## 4H-silicon carbide, Mg–Be defect pair (Mg_Si–Be_Si), 4H polytype, charge -1, spin 1/2, on the hexagonal site of Si and the hexagonal site of Si, about C1 symmetry, nucleus: C with 3 Si at 1.83 to 1.85 Å and 1 Mg at 2.12 Å, 3.38 Å from the atom with the most spin
HSE06 results
remark: may be spin-contaminated
isotropic ¹³C hyperfine coupling a: 22.1 MHz
axial ¹³C hyperfine coupling b (A∥ = a + 2b): 14.0 MHz
net spin on the atom (in its Voronoi cell): 0.142 electrons
net s spin on the atom (in its PAW sphere): 0.006 electrons
net p spin on the atom (in its PAW sphere): 0.081 electrons